DFT results

ordered IrTe1.5Se1.5 [Pmn2_1, #31], (100) face by r2SCAN+rVV10 (remark: may be polar) => specific surface energy 0.79 J/m²
KLaTa2O7 [P4_122, #91], (112) face by PBEsol => specific surface energy 1.14 J/m²
Cd16Be3SnS20 [I-4, #82], (101) face by r2SCAN (remark: may be polar) => specific surface energy 0.58 J/m²
RhAsSe [P2_13, #198], (100) face by r2SCAN+rVV10 => specific surface energy 1.35 J/m²